| Crystal | Space group | System | Functional | Remark | Result |
|---|---|---|---|---|---|
| Ta2N | #162 | bound O–vacancy pair, with the vacancy on the Ta site,, O neighboring 5 Ta and 2 N, vacancy creation included, reference states: O2(g) for added O, elemental tantalum for removed Ta | r2SCAN | not checked against measurements | solution energy without ZPE correction -0.85 eV; solution energy E_sol including zero-point energy -0.82 eV |
| gaseous ReOF4 | - | name: tetrafluorooxorhenium | ωB97M-V//ωB97X-D3(BJ) | - | Re 5d contribution to the orbital occupied by the extra electron at the optimized anion geometry 75 %; F 2p contribution to the orbital occupied by the extra electron at the optimized anion geometry 22 %; r.m.s. radius of the attached electron's orbital in the geometry-optimised anion 1.3 angstrom |
| gas-phase reaction GaEt3(NMe3) → GaEt3 + NMe3 | - | - | PBE0-D3(BJ) | - | Ga-N bond distance to the departing ligand in the reactant complex 2.207 angstrom; Σ(Wiberg-Mayer bond orders) to the leaving ligand 0.38; inverse compliance constant of the breaking bond 65 N/m; Σq_Bader over the atoms of the leaving ligand, reactant state 0.10 e; unrelaxed electronic dissociation energy 113 kJ/mol |
| polar orthorhombic (Pca21) HfO2 with W on 6.25% of the cation sites and compensating vacancies on 3.12% of the cation sites | - | stress-free, one quasi-random Hf29W2O64 cell, uniform polarization reversal with the polar and spacer layers swapping roles | HSE06 on r2SCAN+rVV10 geometries | - | calculated electronic band gap (at the transition state) 4.14 eV |
| B-Ta2O5 | C2/c | Mg on Ta's site | HSE06 | the host's gap is unsure | (+/0) CTL above the VBM 1.39 eV; (+/0) CTL below the CBM 3.37 eV |
| bare Ru(0001) surface | - | reaction Hf(NEtMe)4 → Hf(NEtMe)3* + NEtMe* (Hf(NEtMe)4 = tetrakis(ethylmethylamido)hafnium) at a full inhibitor layer of 3-hexyne (bound by hexyne → C6H9* + ½ H2; 3.2 per nm²), 1.57 nm² surface unit cell, gas-phase pressure of 10 Pa | transition-state theory on optB88-vdW//r2SCAN+rVV10 | not checked against measurements; from a constrained structure, not a true saddle; the inhibitors move aside, over an unknown barrier; with estimated vibrations | log10 of the rate constant from the adsorbed state in s⁻¹ at 250 °C -34.5 |
| amorphous In-Ga-Zn-O (In:Ga:Zn = 1:3:2) | - | O atom (bonded to 1 In, 1 Ga and 1 Zn; 3.82 Å from the defect) at interstitial H (charge +1; as a hydroxyl; nearest metals Ga at 2.4 Å, Zn at 2.5 Å, Zn at 2.8 Å, Zn at 2.9 Å and Zn at 2.9 Å) | LAK on r2SCAN geometries | such values missed their lab check; a learned potential made the glass | oxygen-17 quadrupolar coupling C_Q 5.08 MHz |
| the reaction Al(CH3)Cl* → Al(CH3)* + Cl* on Al-terminated θ-CuAl2(001) | - | - | optB88-vdW//rev-vdW-DF2 | this method puts whole depositions too far uphill | energy change of the surface reaction, each species adsorbed on its own 0.34 eV |